Calculations on a Zn atom (bonded to 5 O at 1.95 to 2.31 Å) in amorphous InGaZnO4 (cooled at 270 K/ps) (defect-free, quenched sample 7) with r2SCAN (remark: such values missed their lab check; a learned potential made the glass) yield a ⁶⁷Zn quadrupolar coupling constant C_Q of -13.6 MHz and an asymmetry parameter η of the electric field gradient tensor of 0.51.